{"formula": "trinickel aluminide (Ni3Al)", "sg": "Pm-3m, #221", "case": "bound O–vacancy pair, with the vacancy on the Al site,, O coordinated by 4 Ni and 1 Al", "xc": "r²SCAN", "remark": "run without spin, though r2SCAN would give the crystal moments", "shortest O-Ni interatomic distance [Å]": 1.86, "shortest O-Al interatomic distance [Å]": 1.89, "distance from O to the nearest ideal Al lattice site (vacant) [Å]": 1.75}